Computed values

r²SCAN+rVV10 gives antipolar orthorhombic (Pbca) ZrO2 with Al on 12.5% of the cation sites and compensating vacancies on 3.12% of the O sites, with the dopants filling adjacent cation planes in turn, normal to the polar phase's a axis (stress-free, Zr28Al4O62 cell) an average AIM (Bader) charge of Al of 2.59 e, an average AIM (Bader) charge of Zr of 2.69 e and an average AIM (Bader) charge of O of -1.38 e.

PBEsol predicts that the band of the symmetric C-H stretch of CH3 bonded to Si (3 modes per cell) at the reacting site after the step SiMe3(NMe2) → SiMe3* + NMe2* on bare InAs(110) (1.6 nm² cell) (remark: the product may have lower forms) has a mean length of the bonds involved in the stretch of 1.105 angstrom.

RPBE on rescaled r²SCAN geometries gives interstitial C paired with Mn substituting for Cu in copper dialuminide in I4/mcm, tetragonal (θ phase structure, 96-site supercell, 2.15 Å apart, sharing 2 host neighbours, C beside 4 Al) (remark: not checked against measurements; the functionals find different magnetic states) a binding energy (positive for attraction) of 0.336 eV.

B3LYP-D4/C-PCM gives the TS1 structure on the aqueous-phase pathway for Ge–O scission of Ge(OH)₃-OGe(OH)₃ (a molecular model of GeO₂) by the OH⁻ anion (6 further explicit waters, etchant at 1 mol/L, associative path; at this point: Ge-O forms and H transfer) a Ge–O_LG distance (LG: leaving group) of 1.801 angstrom, an imag. freq. (abs. value) of 666 cm^-1, a Ge···O distance for the bond being formed of 2.127 angstrom and an angle of the bond being formed to the leaving-group bond of 86 deg.

RPBE//r²SCAN+rVV10 predicts that the reaction Ga(HCOO)* + 2 F* → GaF2(HCOO)(g) at the added Ga atom (originally bonded to 6 F) on GaF₃(011̄2) with an extra GaF₃ formula unit (2.01 nm² cell) (remark: not checked against measurements; a state may be metastable) has an E_des of the etch product of 0.95 eV.

DD-r²SCAN gives the Sn(C)–V(C) center in diamond (carbon) (net spin 2 μB at charge 0 and 1 μB at charge -1) (remark: such values missed their lab check) a 0 K emission peak width (FWHM) for capture of a CBM electron by the 0 charge state of 0.16 eV and a free-to-bound emission linewidth at 0 K (hole capture in charge state -1) of 0.16 eV.

r²SCAN-D4/SMD//B3LYP-D4 predicts that Al–Sb bond oxidation in AlCl₂(H₂O)-SbH₂ (AlSb cluster model) by aqueous Br₂ (3 further explicit waters, etchant at 1 mol/L, one-step oxidation) (remark: this method missed its lab check; the change with temperature is unreliable; rough, as its top isn't a saddle; the metal has fewer neighbors than in many solids, so may react far more easily than its film; the metal may hold too few waters; ωB97M-V's barriers on metals are below measured ones) has a common logarithm of the transition-state theory (TST) rate per bond per second in 1 molar etchant at 80 °C of 9.4.

r2SCAN predicts that the V(O)–Hᵢ center in cubic scandium oxide (charge -1) (remark: such values missed their lab check, which had only other elements) has an initial-state Sc 2p core-level binding-energy shift relative to the perfect crystal (single atom 1.8 Å from the defect center, lower value of the 2 inequivalent sites at that distance) of -0.75 eV, an initial-state Sc 2p core-level binding energy shift relative to the pristine crystal for an atom 1.8 Å from the defect center (higher value of 2 inequivalent site types at that distance) of -0.55 eV, a Sc 2p XPS binding energy shift from the pristine host (initial-state approximation, one atom 2.7 Å away from the defect center) of -0.56 eV, a Sc 2p XPS binding energy shift from the pristine host (initial-state approximation, one atom 3.0 Å away from the defect center) of -0.51 eV, an initial-state Sc 2p core-level binding-energy shift relative to the perfect crystal (single atom 3.1 Å from the defect center, lower value of the 2 inequivalent sites at that distance) of -0.21 eV and an initial-state Sc 2p core-level binding energy shift relative to the pristine crystal for an atom 3.1 Å from the defect center (higher value of 2 inequivalent site types at that distance) of -0.10 eV.

r²SCAN ΔSCF gives a Zn atom (with a share of the trapped electrons; neighbours O at 1.91, 1.99 and 2.16 Å; nearest metal Ga at 2.34 Å; 2.56 Å from the defect) at interstitial H (charge -1; as a hydroxyl; nearest metals Zn at 2.5 Å, Ga at 2.5 Å, Zn at 2.6 Å, Ga at 2.8 Å and Ga at 3.0 Å) in a-Ga-Zn-O (cation ratio Ga:Zn = 5:1) (remark: not checked against measurements; a learned potential made the glass; metals trap two of the electrons; without the cell's charged background, about 0.2 eV higher per unit of positive charge) a Zn 2p XPS binding energy shift vs. the mean over Zn atoms in the defect-free film of -0.68 eV.

r²SCAN+rVV10 gives tetragonal P42/nmc Hf₀.₅Zr₀.₅O₂ with Ti substituting 12.5% of the cations (clamped to the polar phase's (001) plane at 0% biaxial strain, in its own lowest orientation, one quasi-random Hf14Zr14Ti4O64 cell) (remark: this method missed its lab check; the tetragonal cell is distorted, and is tetragonal only on average) an energy above the polar Pca2_1 film of 25.9 meV per formula unit.

HSE06 on r²SCAN geometries gives an O atom (bonded to 3 In; 2.85 Å from the defect) at interstitial H (charge -1; as a hydroxyl; nearest metals In at 2.5 Å, In at 2.6 Å, In at 2.8 Å, In at 3.0 Å and In at 3.3 Å) in amorphous In-Ga oxide (In:Ga = 3:1) (remark: such values missed their lab check; a learned potential made the glass; it may ionize in a larger cell; metals trap two of the electrons, and in HSE06 such forms are almost never as stable as charge +1) a nuclear quadrupole coupling constant C_Q of ¹⁷O of 4.84 MHz.

r²SCAN+rVV10 predicts that layered hexagonal (held flat) ZnO with Li on 25% of the cation sites and In on 25% of the cation sites (stress-free, one quasi-random Zn24Li12In12O48 cell) (remark: not checked against measurements) has a relative energy with respect to the wurtzite phase of 37.1 meV per formula unit.

r²SCAN with semicore states gives an O atom (bonded to 3 In and 1 Zn at 2.02 to 2.20 Å) in a-In-Zn-O (cation ratio In:Zn = 5:1) (defect-free, quenched sample 5) (remark: such values missed their lab check; a learned potential made the glass; the sign means little, as η is near 1) a nuclear quadrupole coupling constant C_Q of ¹⁷O of -1.37 MHz.

r2SCAN predicts that Ge migration by the interstitial mechanism in rhombohedral LaAlO3 in R-3c (path: the lowest for long-range travel, charge 0) (remark: rough, as the host's stress is far from linear; depends on the cell's size; a rival form or path lies close; not checked against measurements) has a lowest principal component of the activation elastic dipole tensor, transition state minus the orientation average of the ground state (positive if the crystal expands) of 4.7 eV, a second-largest eigenvalue of the migration dipole tensor P_sad − ⟨Pgs⟩, ground state averaged over its orientations, positive sign for dilation of 13.4 eV and a maximum eigenvalue of the elastic dipole difference P_saddle − ⟨Pgs⟩, with ⟨ ⟩ the average over orientations (positive = expansive) of 34.0 eV.

rev-vdW-DF2 gives CH₃Br on the Mo/Si-terminated (110) surface of tetragonal MoSi₂ a shortest Br–Mo bond length between adsorbate and surface of 2.72 angstrom, a C–H bond distance in the adsorbate of 1.09 angstrom and a C–Br bond distance in the adsorbate of 1.99 angstrom.

HSE06 predicts that the Zr(Hf)–V(O) center in monoclinic hafnium oxide (charge +1, spin 1/2, on the O site with 3 Hf at a mean 2.08 Å, about C1 symmetry) has a combined contribution of all hafnium atoms to the net spin magnetisation of 0.37 electrons, a combined contribution of all oxygen atoms to the net spin magnetisation of 0.34 electrons and a combined contribution of all zirconium atoms to the net spin magnetisation of 0.29 electrons.

HSE06 ΔSCF on r²SCAN geometries predicts that the Ca(Al)–Si(Al) center in alpha-alumina (charge 0, atom: O with 1 Si at 1.83 Å, 2 Al at 1.84 to 1.90 Å and 1 Ca at 2.33 Å, 1.8 Å from the defect) (remark: such values missed their lab check) has an O 1s XPS chemical shift relative to the defect-free host of -0.04 eV.

r²SCAN with semicore states predicts that an In atom (bonded to 6 O at 2.04 to 2.53 Å) in a-In-Ga-O (cation ratio In:Ga = 2:1) (defect-free, quenched sample 6) (remark: such values missed their lab check, which had only other elements; a learned potential made the glass) has a ¹¹⁵In nuclear quadrupole coupling constant (C_Q) of 480 MHz.

r2SCAN predicts that the Sn(Zn) defect in zinc oxide (net spin 0 μB at charge +2 and 1 μB at charge +1) (remark: one charge would lose its carrier to a band; depends on the cell's size; such barriers missed their lab check, and real ones can be far lower) has a classical e⁻ capture barrier (CCD curve crossing, q_initial = +2) of 0.08 eV.

r²SCAN+rVV10 gives Au_5 adsorbed on TMS-functionalized α-cristobalite SiO₂(101) (2.4 O-TMS and 2.4 OH groups per nm²) (unreacted with the surface) (remark: this method missed its lab check; may include a change of the surface itself; an atom lies within the surface; the flat form isn't level) an E(heaped or upright) − E(flat-lying) of 0.02 eV.

HSE06 gives the N(O)–N(O) center in monoclinic zirconia (in its lowest form at each charge) (remark: the spin is unsure; the supercell may bias an open shell's anisotropy; not checked against measurements) a biaxial strain coefficient of the formation energy ((001) plane, tensile strain positive) in charge state +2, Fermi energy at the valence-band maximum of -23 meV/% and a strain derivative of the defect formation energy under uniaxial tension along [100], charge state +2, Fermi level at the VBM of 12 meV/%.

PBE0-D3(BJ)/SMD//B3LYP-D4 predicts that the splitting of the germanium–oxygen bond of Ge(OH)F₂-OSiH₃, a cluster mimicking the oxide formed from SiGe, by a water molecule in aqueous solution (3 further explicit waters, in pure water, associative path) (remark: this method missed its lab check) has a maximum Gibbs energy rise from the reactants or any on- or off-path minimum to a later transition state at 25 °C of 33.6 kJ mol⁻¹ and a log10 of the pseudo-first-order Eyring rate constant per bond in s⁻¹ at 25 °C in pure water of 6.9.

BEEF-vdW on rescaled rev-vdW-DF2 geometries predicts that outward migration of fluorine at Ir(111) (the most weakly bound atom of an adsorbed layer of 5.2 F atoms/nm² (3 per cell), with the others left on the surface, from its most stable site 2.15 to 4.3 Å deep to that on the surface) (remark: not checked against measurements; metastable, as a structure with a displaced host atom lies over 1 eV lower; the saddle leads to a state with a displaced host atom; the saddle leads to a state with another adatom moved; not the effective barrier, as the route passes a lower minimum that would trap the atom) has an energy of the saddle point relative to the starting site, without zero-point energy of -0.01 eV.

optB86b-vdW predicts that the AbC CbA-stacked SnSSe/HfSe₂ heterobilayer with SnSSe on top, ordered S-Sn-Se from the bottom (sites lettered from the bottom, anions in capitals, strained to a common lattice) (remark: not checked against measurements; rough, as the gap is nearly or fully closed) has a potential step (top vacuum minus bottom vacuum) of 336.2 mV.